{"compound": "gas-phase dissociative electron attachment e⁻ + SnCl4(NMe3) → SnCl3(NMe3)⁻ (as loosely held pieces) + Cl", "method": "PBE0-D3(BJ)//ωB97X-D3(BJ)", "remark": "not checked against measurements", "minimum energy thermochemically required for the reaction at 0 K [eV]": 0.04}
{"compound": "gas-phase dissociative ionization e⁻ + Si(allyl)Me3 → Si(allyl)Me2 + CH3⁺ + 2 e⁻", "method": "CCSD(T)//ωB97X-D3(BJ)", "remark": "not checked against measurements", "minimum energy thermochemically required for the reaction at 0 K [eV]": 13.71}
{"compound": "gas-phase DEA pathway from Ta(NH2)5 to the fragment anion NH2⁻ and its neutral counterpart Ta(NH2)4", "method": "r2SCAN-D4//ωB97X-D3(BJ)", "remark": "not checked against measurements", "minimum energy thermochemically required for the reaction at 0 K [eV]": 3.02}
{"compound": "dipolar dissociation (DD) channel e⁻ + GaH2Cl → Cl⁻ + [GaH2]⁺ + e⁻ (gas phase)", "method": "B2GP-PLYP-D3(BJ)//ωB97X-D3(BJ)", "remark": "not checked against measurements", "minimum energy thermochemically required for the reaction at 0 K [eV]": 7.99}